crystal & system & functional & remark & result \\
\hline
bare cubic TaN(100), distorted & HfCl4 adsorbed on a full inhibitor layer of pyridine (bound by pyridine → C5H4N* + ½ H2; 5.2 per nm²), less one molecule per cell,, 1.54 nm² cell & transition-state theory on rev-vdW-DF2//r2SCAN+rVV10 & not checked against measurements; its electronic state is in doubt; the ideal slab's distortion is peculiar to this cell; with estimated vibrations & Arrhenius activation energy for molecular desorption (250 °C) 1.62 eV; log10(k$_{des}$/s⁻¹) for molecular desorption at 150 °C -1.4; log10(k$_{des}$/s⁻¹) for molecular desorption at 250 °C 2.3; log10(k$_{des}$/s⁻¹) for molecular desorption at 350 °C 4.8 \\
TiN(111) surface with a full O monolayer at bulk-continuation N sites, one in three O present as O-H & reaction C6H11O* + H* → C6H12O at a full inhibitor layer of 3-hexyne (bound by hexyne + H* → C6H11*; 3.1 per nm²), simulation cell cross-section 1.62 nm² & transition-state theory on optB88-vdW//r2SCAN+rVV10 & r2SCAN+rVV10 missed its lab check on layers' densities and losses; the loss may only thin the layer & log10 of the site-normalised net rate (s⁻¹) at 150 °C, parallel reactions not considered -10.9; log10 of the site-normalised net rate (s⁻¹) at 250 °C, parallel reactions not considered -5.1; log10 of the site-normalised net rate (s⁻¹) at 350 °C, parallel reactions not considered -1.2; log10 of the site-normalised net rate (s⁻¹) at 450 °C, parallel reactions not considered 1.4 \\
clean tungsten (110) surface & tetrakis(dimethylamido)hafnium adsorbed on a full inhibitor layer of butylsilane (bound by SiH3(nBu) → SiC4H11* + ½ H2; 4.7 per nm²), less one molecule per cell,, simulation cell cross-section 1.48 nm² & optB88-vdW//r2SCAN+rVV10 & not checked against measurements; the reference layer relaxed to a lower form & adsorption energy of the intact molecule, negative when bound -1.13 eV \\
model Ru native oxide: disordered RuO$_{2}$ overlayer on Ru(0001), 3.8 OH per nm² & reaction Ru(chd)(CO)3 → RuC9H8O3* (in which its C bonds to the surface's O; Ru(chd)(CO)3 = tricarbonyl(1,3-cyclohexadiene)ruthenium), surface cell area 1.57 nm², p = 10 Pa & transition-state theory on r2SCAN+rVV10 & this method missed its lab check on sticking probabilities; a lower, reacted state exists; one patch of a glass that a learned potential made & Arrhenius activation energy at 250 °C, relative to the adsorbed state 0.37 eV; log10(A / s⁻¹) for the reaction from the adsorbed state at 250 °C 11.7; base-10 logarithm of the unimolecular rate constant from the adsorbed state in s⁻¹ at 250 °C 8.1; log10 k$_{r}$ (reverse reaction, k$_{r}$ in s⁻¹) at 250 °C 4.6; log10(r$_{fwd}$ / s⁻¹) per site at 250 °C, reverse reaction neglected 3.4 \\
bare TiC(100) & reaction Ru(EtCp)2 → C14H17Ru* + H* (by C-H scission; Ru(EtCp)2 = bis(ethylcyclopentadienyl)ruthenium) at a full inhibitor layer of butanethiol (bound by BuSH → C4H9S* + H*; 2.5 per nm²), less one molecule per cell,, 1.21 nm² cell, gas at 10 Pa & transition-state theory on rev-vdW-DF2//r2SCAN+rVV10 & not checked against measurements; an unconfirmed saddle; with estimated vibrations & Arrhenius activation energy at 250 °C, relative to the adsorbed state 1.97 eV; base-10 logarithm of the unimolecular rate constant from the adsorbed state in s⁻¹ at 250 °C -5.9; log10 k$_{r}$ (reverse reaction, k$_{r}$ in s⁻¹) at 250 °C 4.0; log10(r$_{fwd}$ / s⁻¹) per site at 250 °C, reverse reaction neglected -10.7 \\
bare Ru(0001) & reaction Ru(tmm)(CO)3 → Ru(tmm)(CO)2* + CO* (Ru(tmm)(CO)3 = tricarbonyl(trimethylenemethane)ruthenium) at a full inhibitor layer of phenylphosphonic acid (bound by PhPO3H2 → PC6H6O3* + ½ H2; 1.9 per nm²), 1.57 nm² cell & r2SCAN+rVV10 & not checked against measurements; the inhibitors move aside, over an unknown barrier & reaction energy with the products still adsorbed, referenced to the separated reactants -0.87 eV \\
clean copper (111) surface & reaction CCTBA → Co2(CO)5(C6H10)* + CO* (CCTBA = dicobalt hexacarbonyl tert-butylacetylene) at a full inhibitor layer of aniline (bound by aniline → C6H6N* + ½ H2; 5.4 per nm²), less one molecule per cell,, surface cell area 1.48 nm², p = 10 Pa & transition-state theory on rev-vdW-DF2//r2SCAN+rVV10 & not checked against measurements; a higher saddle may lie on the way; a surface atom is drawn up, over an unknown barrier; an unconfirmed saddle; with estimated vibrations & Arrhenius activation energy at 250 °C, relative to the adsorbed state 2.88 eV; base-10 logarithm of the unimolecular rate constant from the adsorbed state in s⁻¹ at 250 °C -13.1; log10(r$_{fwd}$ / s⁻¹) per site at 250 °C, reverse reaction neglected -21.9 \\
a-HfO$_{2}$ (6.7 OH/nm²) & reaction O-H* + acetone → O-(acetone·H)*, simulation cell cross-section 1.19 nm² & ωB97M-V//r2SCAN+rVV10 & r2SCAN+rVV10 missed its lab check on barriers; a lower path may exist; one patch of a glass that a learned potential made & transition-state energy relative to the adsorbed state 1.23 eV; transition-state level, with the zero of energy at the separated reactants 0.12 eV \\
hydroxyl-covered hexagonal La$_{2}$O$_{3}$(0001) (OH coverage 10.0 nm⁻²) & reaction [C6H5N]H* + Hf(NMe2)4 → [C6H5N]Hf(NMe2)3* + HNMe2 (Hf(NMe2)4 = tetrakis(dimethylamido)hafnium) at a full inhibitor layer of aniline (bound by aniline + OH* → C6H6N* + H2O; 3.3 per nm²), simulation cell cross-section 1.20 nm² & rev-vdW-DF2//r2SCAN+rVV10 & not checked against measurements; a higher saddle may lie on the way; an unconfirmed saddle; other bonds change too; the slab has a lower form; the surface has many forms, and lower ones may exist; the true top may be higher & transition-state level, with the zero of energy at the separated reactants 1.02 eV; transition-state energy relative to the adsorbed state 1.69 eV \\
amorphous MoO$_{3}$ slab with a surface OH density of 4.1 per nm², modeling the native oxide on molybdenum & reaction O-[C4H12NSi]* + HfCl4 → O-HfCl3* + [C4H12NSi]Cl at a full inhibitor layer of bis(dimethylamino)dimethylsilane (bound by SiMe2(NMe2)2 + H* → SiC4H12N* + C2H7N; 2.0 per nm²), simulation cell cross-section 1.46 nm² & optB88-vdW//r2SCAN+rVV10 & not checked against measurements; an unconfirmed saddle; one patch of a glass that a learned potential made & transition-state level, with the zero of energy at the separated reactants -0.12 eV; transition-state energy relative to the adsorbed state 1.08 eV \\
native oxide of Co metal (wurtzite CoO(0001) model, 5.7 bridging OH groups per nm²) & reaction O-H* + HfCp2Me2 → O-Hf(C5H5)2Me* + CH4 (HfCp2Me2 = bis(cyclopentadienyl)dimethylhafnium), surface cell area 1.40 nm², p = 10 Pa & transition-state theory on HSE06-D3(BJ)//r2SCAN+rVV10 & r2SCAN+rVV10 missed its lab check on sticking probabilities; an approximate top, which may be no true saddle; the saddle covers only part of the step & log10 of the site-normalised net rate (s⁻¹) at 150 °C, parallel reactions not considered 0.8; log10 of the site-normalised net rate (s⁻¹) at 250 °C, parallel reactions not considered 0.2; log10 of the site-normalised net rate (s⁻¹) at 350 °C, parallel reactions not considered -0.2; log10 of the site-normalised net rate (s⁻¹) at 450 °C, parallel reactions not considered -0.5 \\
a-TiO$_{2}$ (4.1 OH/nm²) & reaction O-H* + TiCl4 → O-TiCl3* + HCl at a full inhibitor layer of acetylacetone (enol) (bound by Hacac + OH* → C5H7O2* + H2O; 2.0 per nm²), surface cell area 1.46 nm², p = 10 Pa & transition-state theory on HSE06-D3(BJ)//r2SCAN+rVV10 & not checked against measurements; from a constrained structure, not a true saddle; one patch of a glass that a learned potential made; the products lie above the transition state; with estimated vibrations & Arrhenius activation energy at 250 °C, relative to the adsorbed state 0.49 eV; base-10 logarithm of the unimolecular rate constant from the adsorbed state in s⁻¹ at 250 °C 8.4; base-10 logarithm of the reactive sticking coefficient, 250 °C 0.0 \\
a-WO$_{3}$ surface (4.1 OH nm⁻²) representing the native oxide of tungsten & reaction C5H13O2Si* + H2 → C5H14O2Si + H* at a full inhibitor layer of trimethoxy(propyl)silane (bound by Si(nPr)(OMe)3 + H* → SiC5H13O2* + CH4O; 2.0 per nm²), simulation cell cross-section 1.46 nm² & rev-vdW-DF2//r2SCAN+rVV10 & r2SCAN+rVV10 missed its lab check on layers' densities and losses; one patch of a glass that a learned potential made & reaction energy with the products still adsorbed, referenced to the separated reactants 1.10 eV; energy of the separated products relative to the separated reactants 1.91 eV; reaction energy for desorption of the gaseous product 0.81 eV \\
Si$_{0.5}$Ge$_{0.5}$(100)-(2×1):Cl (1 Cl per dimer atom) & reaction Cl* + PH2(tBu) → H* + PH(tBu)Cl (PH2(tBu) = (tert-butyl)phosphine), surface cell area 1.22 nm², p = 10 Pa & transition-state theory on HSE06-D3(BJ)//r2SCAN+rVV10 & r2SCAN+rVV10 missed its lab check on sticking probabilities; a lower path may exist; a lower, reacted state exists; one random arrangement of the alloy; with estimated vibrations & base-10 logarithm of the unimolecular rate constant from the adsorbed state in s⁻¹ at 250 °C -8.7 \\
a-Si$_{3}$N$_{4}$ with an areal density of 4.3 per nm² for NH$_{2}$ and 4.3 per nm² for NH & reaction N-H* + HfCl4 → N-HfCl3* + HCl at a full inhibitor layer of (3-aminopropyl)triethoxysilane (bound by APTES → SiC9H22NO3* + H*; 1.7 per nm²), less one molecule per cell,, simulation cell cross-section 1.16 nm² & r2SCAN+rVV10 & an unconfirmed saddle; one patch of a glass that a learned potential made; the slab has a lower form & reacting Hf-N distance at the transition state 2.06 Å; min of the two reacting N-H distances at the TS 2.46 Å; larger reactive N-H separation at the transition state 6.32 Å; reacting Hf-Cl distance at the transition state 4.60 Å; reacting H-Cl distance at the transition state 1.30 Å \\
AlN(0001), with NH2 on three in four of the top Al atoms and NH3 on the rest, carrying the product of N-H* + RuCp2 → N-Ru(C5H5)* + CpH & reaction Ru(C5H5)* + H2 → RuH* + CpH, 1.00 nm² cell & optB88-vdW//r2SCAN+rVV10 & not checked against measurements; the polar slab has an unscreened field; the reference surface relaxed to a lower form & reaction energy with the products still adsorbed, referenced to the separated reactants 0.99 eV \\